{"formula": "interstitial H near the interface of amorphous HfO2 on monolayer WSe2", "case": "5.6 Å into the amorphous HfO2 from interface 2, bonded to 1 O at charge +1, bonded to 3 Hf at charge -1", "xc": "HISS", "remark": "one site in one model; the same calculation in HSE06 missed its lab check", "effective correlation energy U (charge 0) [eV]": -3.79}
{"formula": "interstitial C near the interface of SiO2 on 4H-SiC(1-100)", "case": "2.4 Å into the 4H-SiC from interface 1, bonded to 1 C + 2 Si at charge +2, bonded to 1 C + 3 Si at charge -2", "xc": "DFT (r2SCAN)", "remark": "one site in one model; the defect moves or rebonds away from this site; its depth differs with its charge; the same calculation in HSE06 missed its lab check", "effective correlation energy U (charge +1) [eV]": 0.68, "effective correlation energy U (charge 0) [eV]": 0.85, "effective correlation energy U (charge -1) [eV]": 0.48}
{"formula": "interstitial H near the interface of Al2SiO5 on GaN(0001)", "case": "5.0 Å into the amorphous Al2SiO5 from interface 1, the Ga face, (0001), of GaN against Al2SiO5, bonded to 1 O at charge +1, bonded to 1 Si at charge -1", "xc": "hybrid DFT (HSE06)", "remark": "one site in one model; the H stays a proton, with its electrons on the stack's own atoms; this method missed its lab check", "effective correlation energy U (charge 0) [eV]": -4.22}
{"formula": "O vacancy near the interface of HfO2/SiO2 on the Si(001) substrate", "case": "0.8 Å inside a-SiO2, from interface 3, the second interface of SiO2 with HfO2, site with 2 Hf + 1 Si neighbours", "xc": "TASK", "remark": "one site in one model; the defect moves or rebonds away from this site; not converged with the cell's size; the same calculation in HSE06 missed its lab check", "effective correlation energy U (charge +1) [eV]": -1.32}
{"formula": "a Ga vacancy near the interface of HfO2 on GaN(0001)", "case": "4.2 Å into the GaN from interface 2, the N face, (000-1), of GaN against HfO2, at a site bonded to 4 N", "xc": "HISS", "remark": "one site in one model; the defect moves or rebonds away from this site; includes a wider rearrangement of the stack; the same calculation in HSE06 missed its lab check", "effective correlation energy U (charge +2) [eV]": 0.17}
{"formula": "Si vacancy near the SiO2/Si(111) interface", "case": "Si side of interface 2, 7.8 Å in, site bound to 4 Si", "xc": "HISS", "remark": "one site in one model; a nearby site is lower; a lower state of another sort isn't counted; the same calculation in HSE06 missed its lab check", "effective correlation energy U (charge +1) [eV]": 0.21, "effective correlation energy U (charge 0) [eV]": 0.71, "effective correlation energy U (charge -1) [eV]": 0.36}
{"formula": "near-interface V_Ge for HfO2/SiO2 on Si0.75Ge0.25(001) with the in-plane lattice constant of Si", "case": "distance 1.7 Å into Si0.75Ge0.25 from interface 4, (001) lower face of Si0.75Ge0.25 meeting SiO2, site coordinated by 4 Si", "xc": "hybrid DFT (HSE06)", "remark": "one site in one model; the defect moves or rebonds away from this site; includes a wider rearrangement of the stack; this method missed its lab check", "effective correlation energy U (charge 0) [eV]": 2.32, "effective correlation energy U (charge -1) [eV]": -0.07}
{"formula": "substitutional nitrogen (N_O) near the interface in an amorphous Al2O3-on-InGaZnO4 stack, both layers amorphous", "case": "a-InGaZnO4 side, 0.6 Å from interface 2, local coordination 1 Al + 1 Ga + 1 In", "xc": "HISS", "remark": "one site in one model; not converged with the cell's size; the same calculation in HSE06 missed its lab check", "effective correlation energy U (charge 0) [eV]": 0.34}
{"formula": "V_Al near the Al0.5Ga0.5N/GaN(0001) interface, with the Al0.5Ga0.5N pseudomorphic", "case": "1.0 Å inside Al0.5Ga0.5N, measured from interface 2 with the N-polar (000-1) face of GaN, bonded to 4 N", "xc": "TASK", "remark": "one site in one model; the same calculation in HSE06 missed its lab check", "effective correlation energy U (charge -1) [eV]": 0.46, "effective correlation energy U (charge -2) [eV]": 0.36}
{"formula": "a W vacancy near the interface of amorphous Al2O3 on monolayer WSe2", "case": "3.2 Å into the monolayer WSe2 from interface 2, at a site bonded to 6 Se", "xc": "TASK", "remark": "one site in one model; includes a wider rearrangement of the stack; the carrier is trapped on other atoms nearby; not converged with the cell's size; a broken-symmetry spin state; the same calculation in HSE06 missed its lab check", "effective correlation energy U (charge -2) [eV]": 0.02, "effective correlation energy U (charge -3) [eV]": 0.89}
{"formula": "gallium vacancy near the interface of SiO2 with the two polar faces of GaN", "case": "depth 5.9 Å in GaN, interface 1 = Ga-polar (0001) GaN meeting SiO2, 4 N nearest neighbours", "xc": "HISS", "remark": "one site in one model; the defect moves or rebonds away from this site; not converged with the cell's size; an unsure charge correction; the same calculation in HSE06 missed its lab check", "effective correlation energy U (charge +3) [eV]": 0.95}
{"formula": "interstitial O near the interfaces of the Si(001)/SiO2/Hf0.5Zr0.5O2 stack", "case": "1.5 Å into the amorphous SiO2 from interface 2, the first interface of SiO2 with Hf0.5Zr0.5O2, bonded to 1 O + 1 Si at charge 0, bonded to 2 Si at charge -2", "xc": "TASK", "remark": "one site in one model; the defect moves or rebonds away from this site; not converged with the cell's size; its depth differs with its charge; the same calculation in HSE06 missed its lab check", "effective correlation energy U (charge -1) [eV]": -1.34}
{"formula": "oxygen interstitial close to the amorphous Al2O3/amorphous SiO2 interface", "case": "charge-dependent bonding (+1: 2 Al + 1 O, -2: 3 Al), 4.7 Å within a-Al2O3 from interface 1", "xc": "HISS", "remark": "one site in one model; includes a wider rearrangement of the stack; the defect moves or rebonds away from this site; not converged with the cell's size; its depth differs with its charge; the same calculation in HSE06 missed its lab check", "effective correlation energy U (charge -1) [eV]": -1.07}
{"formula": "oxygen interstitial close to the amorphous HfO2/amorphous SiO2 interface", "case": "d = 1.0 Å from interface 2 (a-HfO2 side), Hf_2O_1 neighbour shell at q = +2, Hf_2Si_1 at q = -2", "xc": "HISS", "remark": "one site in one model; the defect moves or rebonds away from this site; the same calculation in HSE06 missed its lab check", "effective correlation energy U (charge +1) [eV]": -1.27, "effective correlation energy U (charge 0) [eV]": 2.35}
{"formula": "oxygen vacancy (V_O) close to the interface between amorphous HfO2 and amorphous Al2O3", "case": "within a-HfO2, 4.1 Å beyond interface 1, first shell of 3 Hf", "xc": "hybrid DFT (HSE06)", "remark": "one site in one model; not converged with the cell's size; a lower structure may be missing; this method missed its lab check", "effective correlation energy U (charge +1) [eV]": 0.18}
{"formula": "Si vacancy near the HfO2/Si(001) interface", "case": "8.5 Å into the Si from interface 2, the lower (001) face of Si against HfO2, at a site bonded to 4 Si", "xc": "DFT (r2SCAN)", "remark": "one site in one model; a nearby site is lower; a lower state of another sort isn't counted; the same calculation in HSE06 missed its lab check", "effective correlation energy U (charge +1) [eV]": 0.39, "effective correlation energy U (charge 0) [eV]": 0.47, "effective correlation energy U (charge -1) [eV]": 0.34, "effective correlation energy U (charge -2) [eV]": 0.62}
{"formula": "Ga at the Si site near the Si3N4-on-GaN polar-face interfaces", "case": "5.6 Å from the Ga-face GaN (0001) interface (interface 1) into the amorphous Si3N4, bonded to 4 N", "xc": "HISS", "remark": "one site in one model; includes a wider rearrangement of the stack; involves a charge at which the stack's own anions bond to each other; its depth differs with its charge; the same calculation in HSE06 missed its lab check", "effective correlation energy U (charge 0) [eV]": 0.03}
{"formula": "oxygen vacancy near the interface between HfO2 and In-terminated InP(001)", "case": "2.1 Å into the amorphous HfO2 from interface 1, the upper cation-terminated (001) face of InP against HfO2, at a site bonded to 3 Hf", "xc": "TASK", "remark": "one site in one model; includes a wider rearrangement of the stack; the carrier is trapped on other atoms nearby; not converged with the cell's size; a lower structure may be missing; the same calculation in HSE06 missed its lab check", "effective correlation energy U (charge +1) [eV]": -3.45}
{"formula": "an O vacancy near the interface of amorphous ZrO2 on amorphous SiO2", "case": "5.7 Å into the amorphous ZrO2 from interface 2, at a site bonded to 3 Zr", "xc": "DFT (r2SCAN)", "remark": "one site in one model; a lower structure may be missing; the same calculation in HSE06 missed its lab check", "effective correlation energy U (charge +1) [eV]": 0.10}
{"formula": "interstitial-type O defect near the interface of an orthorhombic Hf0.5Zr0.5O2(100) layer on non-crystalline SiO2", "case": "3.0 Å into the orthorhombic Hf0.5Zr0.5O2 from interface 2, bonded to 1 Hf + 2 Zr at charge +1, bonded to 1 Hf + 2 Zr at charge -2", "xc": "hybrid DFT (HSE06)", "remark": "one site in one model; includes a wider rearrangement of the stack; the defect moves or rebonds away from this site; its depth differs with its charge; this method missed its lab check", "effective correlation energy U (charge 0) [eV]": 1.62}
{"formula": "hydrogen interstitial close to the amorphous La2O3/amorphous SiO2 interface", "case": "3.5 Å from interface 2 in a-SiO2, bonded to 1 O for q = +1 and to 1 Si for q = -1", "xc": "DFT (r2SCAN)", "remark": "one site in one model; not converged with the cell's size; its depth differs with its charge; the same calculation in HSE06 missed its lab check", "effective correlation energy U (charge 0) [eV]": -4.13}
{"formula": "a Ga vacancy near the interface of pseudomorphic Al0.25Ga0.75N on GaN(0001)", "case": "3.5 Å into the Al0.25Ga0.75N from interface 2, the N face, (000-1), of GaN against Al0.25Ga0.75N, at a site bonded to 4 N", "xc": "TASK", "remark": "one site in one model; the defect moves or rebonds away from this site; includes a wider rearrangement of the stack; the same calculation in HSE06 missed its lab check", "effective correlation energy U (charge +3) [eV]": 0.97}
{"formula": "N on O's site near the interface of amorphous HfO2 on amorphous InGa3Zn2O8", "case": "1.5 Å into the amorphous InGa3Zn2O8 from interface 1, at a site bonded to 2 Ga + 1 Hf", "xc": "DFT (r2SCAN)", "remark": "one site in one model; includes a wider rearrangement of the stack; not converged with the cell's size; the same calculation in HSE06 missed its lab check", "effective correlation energy U (charge 0) [eV]": -1.16}
{"formula": "oxygen vacancy near the interface between Al2O3 and In-terminated InP(001)", "case": "0.1 Å into the amorphous Al2O3 from interface 1, the upper cation-terminated (001) face of InP against Al2O3, at a site bonded to 1 Al + 2 In", "xc": "HISS", "remark": "one site in one model; includes a wider rearrangement of the stack; not converged with the cell's size; a charge may be bound only by the small cell; the same calculation in HSE06 missed its lab check", "effective correlation energy U (charge 0) [eV]": 1.64}